At the r2SCAN meta-GGA level, orthorhombic Sn4OF6 [P2_12_12_1, No. 19] shows an enthalpy of formation of -2.23 eV/atom.
At the r2SCAN meta-GGA level, ScVAu4 [P4/mmm] shows an enthalpy of formation of -0.52 eV/atom.
At the r2SCAN meta-GGA level, orthorhombic Mg3Pd4In4 [Immm, No. 71] shows an enthalpy of formation of -0.51 eV/atom.
According to r2SCAN meta-GGA, orthorhombic Ag2In [Cmcm, No. 63] has an enthalpy of formation of -0.05 eV/atom.
According to r2SCAN meta-GGA, orthorhombic Rh6GaAl5 [Cmmm, No. 65] has an enthalpy of formation of -1.09 eV/atom.
At the r2SCAN meta-GGA level, BaScPd2 [P4/mmm] shows an enthalpy of formation of -0.67 eV/atom.
According to r2SCAN+rVV10, K2Y2PaSe6 [C2/m] has an enthalpy of formation of -1.93 eV/atom.
At the r2SCAN+U+rVV10 level, trigonal TlSnVCl6 [P312, No. 149] shows an enthalpy of formation of -1.26 eV/atom.
According to r2SCAN meta-GGA, AlHf4N2S [P-6m2] has an enthalpy of formation of -1.40 eV/atom.
According to r2SCAN meta-GGA, Sc4PtCu2Ga [R-3m] has an enthalpy of formation of -0.67 eV/atom.
According to r2SCAN meta-GGA, Mg4ZnGa2 [Cmcm] has an enthalpy of formation of -0.06 eV/atom.
At the r2SCAN+rVV10 level, trigonal Rb3AgSn2Cl9 [P-3m1, No. 164] shows an enthalpy of formation of -1.58 eV/atom.
At the r2SCAN+rVV10 level, triclinic C15H13NO5S [P-1, No. 2] shows an enthalpy of formation of -0.16 eV/atom.
At the r2SCAN meta-GGA level, monoclinic EuAsO2Br [P2_1/m, No. 11] shows an enthalpy of formation of -2.01 eV/atom.
According to r2SCAN meta-GGA, tetragonal Ru2Rh9Pt [P4/mmm, No. 123] has an enthalpy of formation of 0.00 eV/atom.
According to r2SCAN meta-GGA, rhombohedral Li7AmO6 [R3, No. 146] has an enthalpy of formation of -2.18 eV/atom.
According to r2SCAN+rVV10, rhombohedral Tl4Dy3BiS8 [R-3m, No. 166] has an enthalpy of formation of -1.43 eV/atom.
At the r2SCAN+rVV10 level, cubic Cs2PuI6 [Fm-3m, No. 225] shows an enthalpy of formation of -1.47 eV/atom.
At the r2SCAN meta-GGA level, V2Mn3CoGa2 [R3m] shows an enthalpy of formation of -0.24 eV/atom.
At the r2SCAN meta-GGA level, monoclinic LiSr3BiO6 [C2/c, No. 15] shows an enthalpy of formation of -2.35 eV/atom.
At the r2SCAN+rVV10 level, Rb2MnU2Se6 [C2/m] shows an enthalpy of formation of -1.43 eV/atom.
At the r2SCAN meta-GGA level, FeNiGe [P21/m] shows an enthalpy of formation of -0.12 eV/atom.
At the r2SCAN meta-GGA level, BaGeTeO6 [P-31c] shows an enthalpy of formation of -1.96 eV/atom.
According to r2SCAN meta-GGA, LuU2N2Se3 [I4/mmm] has an enthalpy of formation of -1.84 eV/atom.
At the r2SCAN+rVV10 level, monoclinic Er(OH)2Br [P2_1/m, No. 11] shows an enthalpy of formation of -2.25 eV/atom.
In the lab, CdSeO3 (phase not stated) shows a formation enthalpy of -137.5 kcal/mol (298 K). At the r2SCAN meta-GGA level, monoclinic CdSeO3 [P2_1/c, No. 14] shows an enthalpy of formation of -1.12 eV/atom.
According to r2SCAN+rVV10, monoclinic Ba2InNpS6 [P2_1/c, No. 14] has an enthalpy of formation of -1.74 eV/atom.
At the r2SCAN meta-GGA level, rhombohedral Cr2RhC [R3m, No. 160] shows an enthalpy of formation of -0.01 eV/atom.
At the r2SCAN meta-GGA level, cubic DyBe13 [Fm-3c, No. 226] shows an enthalpy of formation of -0.20 eV/atom.
At the r2SCAN+rVV10 level, AlV4Te8 [F-43m] shows an enthalpy of formation of -0.54 eV/atom.
According to r2SCAN meta-GGA, orthorhombic CuAuZn3 [Cmcm, No. 63] has an enthalpy of formation of -0.13 eV/atom.
At the r2SCAN meta-GGA level, orthorhombic La6ScMg5 [Cmmm, No. 65] shows an enthalpy of formation of -0.08 eV/atom.